Compound & System & Method & Remark & Reaction energy (from the separated reactants to the adsorbed products) [eV] \\
\hline
bare TiN(100) surface & reaction EtI → I* + C2H5* (EtI = iodoethane), 1.16 nm² supercell & optB88-vdW//r²SCAN+rVV10 & not checked against measurements & -1.95 \\